We ran revTPSS on Ag3Sb [Pm-3m] (at 20 GPa) and found that its DOS within ~0.2 eV of E_F is 0.265 states/eV per atom.